Task: estimate the GGA-PBE result for ordered Al0.625Ga0.375N (P-4) (-3.6% equibiaxial strain in (100)).
Answer: unit cell dimension c 8.592 Å, calculated density 4.450 g/cm^3, ⟨d_NN⟩ 1.893 Å, minimum distance from Al to its nearest neighbors 1.878 Å, distance from Al to its farthest first-shell neighbor 1.890 Å and lattice strain perpendicular to the (100) planes 3.525 %

Task: estimate the PBE+D3(BJ) result for MoNbSe4 (P-6m2) (+1.6% equibiaxial strain in (0001)).
Answer: volume 20.9 Å3/atom

Task: estimate the GGA-PBE result for ordered Ga0.5Al0.5N (Pm).
Answer: volume 11.2 Å3/atom

Task: estimate the GGA-PBE result for Ag2Cu3InSn2 (Pm).
Answer: minimum distance from Sn to its nearest neighbors 2.734 Å and distance from Sn to its farthest first-shell neighbor 3.093 Å

Task: estimate the GGA-PBEsol result for TiTaHfCo9 (P4mm).
Answer: calculated density 11.26 g/cm^3, ⟨d_NN⟩ 2.502 Å, lattice parameter a 3.592 Å, unit cell dimension c 10.72 Å and Hf-site bond length averaged over the 12 nearest neighbours 2.574 Å

Q: What does GGA-PBEsol give for Fe6PtNi (P4/mmm) (+1% equibiaxial strain in (001))?
A: The theoretical E_gap is 0.00 eV.

Q: What does GGA-PBEsol give for MnFe3 (P4/mmm)?
A: The volume is 10.8 Å3/atom.

Task: estimate the PBE+U result for YW2VO8 (P2/c).
Answer: E_f -2.62 eV/atom

Task: estimate the MACE-MPA-0 (machine-learned potential) result for Na4GeO3 (Cc).
Answer: lowest q = 0 optical phonon frequency ν_opt (minus sign if imaginary) 62.31 1/cm

Task: estimate the PET-OMat-S (machine-learned potential) result for IrCoNi2Si8 (P4mm).
Answer: compression modulus 154 GPa

Q: What does r²SCAN give for CuZnCl4 (P-4m2)?
A: The net magnetic moment μ is 0.17 μ_B/atom.

Task: estimate the rev-vdW-DF2 result for SnSiCrO6 (R3).
Answer: density of states within about 0.2 eV of the Fermi energy 0.448 states/eV per atom, spin polarization around the Fermi energy 100 % and largest on-site spin moment 2.036 μ_B